First-principles data

In5GaAs5P (Pm); WC (remark: doubtful: it includes the strain energy of another functional's geometry); energy of mixing from In5GaP6 and In5GaAs6 in the Pm structure: 0.967 meV/atom